With RPBE ΔSCF on r2SCAN+rVV10 geometries, we obtain for a surface Cu atom (bonded to H and 9 Cu; level with the adsorbate-free surface's top heavy atom; one of 3 alike) beside the adsorbed product of the step SiHMe3 → SiMe3* + H* on bare Cu(111) slab (coverage 1.14 per nm²) (remark: its lab check passed, but had no case like this; the product may have lower forms) an EB(Cu 2p3/2) (EF = 0, calibrated to one experimental line) of 932.73 eV and a Cu 2p3/2 binding energy shift relative to the substrate peak of -0.08 eV.
With PBEsol ΔSCF on r2SCAN+rVV10 geometries, we obtain for a Cu atom (in C5H7CuO2; bonded to O, and to 3 Al of the surface) of the adsorbed product of the step Cu(acac)2 → Cu(acac)* + acac* on bare Al(111) slab (coverage 0.91 per nm²) (remark: its lab check passed, but had no case like this; its calibration, in a metal, may not carry over; the product may have lower forms; less sure for a transition metal in a compound) an EB(Cu 2p3/2) (EF = 0, calibrated to one experimental line) of 933.00 eV.
With r2SCAN ΔSCF on r2SCAN+rVV10 geometries, we obtain for a surface Cu atom (bonded to O; 1.0 Å below the adsorbate-free surface's top heavy atom; one of 3 alike) beside reacted SiH2(NHtBu)2 (split into C8H21N2Si (on Cu and O) and OH (with O from the slab, with no bond to the surface)) on clean Cu2O(111) surface (coverage 0.81 per nm²) (remark: its lab check passed, but had no case like this; another termination may be more stable; the surface is metastable, as it has a lower form; includes a rearrangement of the slab; its calibration, in a metal, may not carry over; other products may be lower; less sure for a transition metal in a compound) a Cu 2p3/2 core ionization energy (relative to the vacuum level of the surface with no adsorbate, calibrated using one experimental peak) of 937.54 eV.
Calculations on a Cu atom (in C5H7CuO2; bonded to 2 O, and to 3 Ir of the surface) of the adsorbed product of the step Cu(acac)2 → Cu(acac)* + acac* on bare Ir(111) (coverage 0.98 per nm²) with RPBE ΔSCF on r2SCAN+rVV10 geometries (remark: its lab check passed, but had no case like this; its calibration, in a metal, may not carry over; the product may have lower forms; less sure for a transition metal in a compound) yield an EB(Cu 2p3/2) (EF = 0, calibrated to one experimental line) of 931.72 eV.